ordered Sn$_{0.25}$Si$_{0.25}$Ge$_{0.5}$ in #6 | DFT-PBE | density of states within about 0.4 eV of the Fermi level: 0.076 states/eV per atom